First-principles data

## AgInP2O7 (P21/c)
r2SCAN with spin–orbit coupling results
Eg (r2SCAN+SOC): 3.07 eV

## Rb2NaBiF6 (Fm-3m)
r2SCAN with spin–orbit coupling results
Eg (r2SCAN+SOC): 4.46 eV

## Ba5(AsO4)2(SO4)S (Pm)
r2SCAN with spin–orbit coupling results
Eg (r2SCAN+SOC): 3.12 eV

## Cd2UO5 (C2/c)
r2SCAN with spin–orbit coupling results
Eg (r2SCAN+SOC): 1.98 eV

## YPaS4 (C2/m)
r2SCAN with spin–orbit coupling results
Eg (r2SCAN+SOC): 1.45 eV

## C30H36Br2N2O4 (P-1)
r2SCAN with spin–orbit coupling results
Eg (r2SCAN+SOC): 1.96 eV

## Ba(OH)2·H2O (Pmc2_1)
r2SCAN with spin–orbit coupling results
Eg (r2SCAN+SOC): 4.98 eV

## CuRhS2 (R3m)
r2SCAN with spin–orbit coupling results
Eg (r2SCAN+SOC): 0.12 eV

## CaV2O6 (C2/c)
r2SCAN with spin–orbit coupling results
Eg (r2SCAN+SOC): 3.52 eV

## Zr(SeO3)2 (P21/c)
r2SCAN with spin–orbit coupling results
Eg (r2SCAN+SOC): 4.31 eV

## CsNaMoO4·2H2O (P212121)
r2SCAN with spin–orbit coupling results
Eg (r2SCAN+SOC): 5.11 eV

## Sr2BiBr (R-3m)
r2SCAN with spin–orbit coupling results
Eg (r2SCAN+SOC): 0.54 eV

## BaP (P-62m)
r2SCAN with spin–orbit coupling results
Eg (r2SCAN+SOC): 0.84 eV

## C17H14Cu2I2NP (P-1)
r2SCAN with spin–orbit coupling results
Eg (r2SCAN+SOC): 1.70 eV

## Cs6Au2H3Cl (C2/m)
r2SCAN with spin–orbit coupling results
Eg (r2SCAN+SOC): 1.55 eV

## CaSn(PO4)2 (P-3)
r2SCAN with spin–orbit coupling results
Eg (r2SCAN+SOC): 4.63 eV

## NaLiMgGe (F-43m)
r2SCAN with spin–orbit coupling results
Eg (r2SCAN+SOC): 0.21 eV

## C3H6NNaO4 (P2_1/c)
r2SCAN with spin–orbit coupling results
Eg (r2SCAN+SOC): 3.90 eV

## Na3TiCl7 (Cm)
r2SCAN with spin–orbit coupling results
Eg (r2SCAN+SOC): 1.64 eV

## Rb2TlZn2F7 (I4/mmm)
r2SCAN with spin–orbit coupling results
Eg (r2SCAN+SOC): 4.61 eV

## BaAg2PbCl6 (R3)
r2SCAN with spin–orbit coupling results
Eg (r2SCAN+SOC): 2.52 eV

## C16H10BrNO2 (P-1)
r2SCAN with spin–orbit coupling results
Eg (r2SCAN+SOC): 2.46 eV

## Na4Tl3AgO8 (C2/m)
r2SCAN with spin–orbit coupling results
Eg (r2SCAN+SOC): 1.14 eV

## C10H4Cl5NO2S (P-1)
r2SCAN with spin–orbit coupling results
Eg (r2SCAN+SOC): 2.34 eV

## Na2Mg2O3 (P21/c)
r2SCAN with spin–orbit coupling results
Eg (r2SCAN+SOC): 3.31 eV

## C9H11CdCl2NO6 (P-1)
r2SCAN with spin–orbit coupling results
Eg (r2SCAN+SOC): 3.32 eV

## Na2Mg3(SO4)3(OH)2·4H2O (Cmc2_1)
r2SCAN with spin–orbit coupling results
Eg (r2SCAN+SOC): 5.78 eV

## Cs8Ga5H15 (Fd-3)
r2SCAN with spin–orbit coupling results
Eg (r2SCAN+SOC): 3.02 eV

## ordered K0.5Na0.5TlCl2 (P2/m)
r2SCAN with spin–orbit coupling results
Eg (r2SCAN+SOC): 3.23 eV

## BiCuSnSe3 (P21/m)
r2SCAN with spin–orbit coupling results
Eg (r2SCAN+SOC): 0.38 eV

## Rb2Pb4O7 (P-1)
r2SCAN with spin–orbit coupling results
Eg (r2SCAN+SOC): 1.38 eV

## Ga2RuBr8 (C2/m)
r2SCAN with spin–orbit coupling results
Eg (r2SCAN+SOC): 1.66 eV